Task: estimate the r2SCAN meta-GGA result for Ga_Si near the a-SiO2/a-InGaZnO4 interface (model 2) (distance to interface 1 = 1.6 Å, in a-SiO2, O coordination number 4) (remark: one site in one model; shallow levels aren't counted).
Answer: charge state stable throughout the band gap of amorphous InGaZnO4 -1 e

Q: What does r2SCAN meta-GGA give for Si on Al's site with added H near the interface of amorphous Al2O3 on amorphous InGaZnO4 (0.9 Å into the amorphous Al2O3 from interface 1) (remark: one site in one model; shallow levels aren't counted; the passivant doesn't stay bonded at the defect)?
A: The charge state stable throughout the band gap of amorphous InGaZnO4 is 2 e.